Calculations on CsBiO2 in P4mm with r2SCAN yield a ΔHf of -1.2 eV per atom. Calculations on ordered K0.5Na0.5AuH3 in P4/nmm with r2SCAN yield a crystal density of 5.94 g/cm³, a decomposition energy ΔEd (compound minus competing phases) of 32 meV per atom and an E_coh of 2.46 eV per atom. With r2SCAN+rVV10, we obtain for K2TiS3 in Imm2 a total magnetic moment per atom of 0.0 μ_B/atom. Calculations on KAl2As2 in R-3m with r2SCAN+rVV10 yield a crystal density of 3.17 g/cm³, a decomposition energy ΔEd (compound minus competing phases) of 120 meV per atom, an E_coh of 3.41 eV per atom and a DOS at the Fermi level of 0.22 per eV per atom.